Calculated properties

| Crystal | Space group | System | Functional | Computed band gap E_g [eV] |
|---|---|---|---|---|
| SrPdP (001) | #198 | 6.4 Å film | BLYP | 0.00 |